| compound | space group | case | functional | remark | smallest-magnitude principal value of the ¹³⁹La hyperfine tensor [MHz] | lanthanum-139 principal hyperfine constant A_2 (second largest in magnitude) [MHz] | principal ¹³⁹La hyperfine coupling of largest magnitude [MHz] |
|---|---|---|---|---|---|---|---|
| hexagonal lanthanum sesquioxide | P-3m1 | V_O-V_O complex, charge -2, spin 1, on the O site with 6 La at a mean 2.73 Å and the O site with 4 La at a mean 2.39 Å, about Cs symmetry, nucleus: La with 6 O at 2.41 to 3.05 Å, with the most spin | HSE06 | hardly checked against measurements for such a metal; the orbital term is left out, and may be large; the isotropic part lacks core polarization | 153 | 162 | 180 |